DFT results

crystal; symmetry; case; functional; highest long-lived on-site d-electron moment in the paramagnetic (PM) phase [μ_B]; largest instantaneous d-electron local moment [μ_B]; quasiparticle mass enhancement
vanadium iron cobalt germanide VFeCoGe; #216; on the lattice of VFeCoSi; PBEsol+DMFT; 0.631; 1.780; 2.049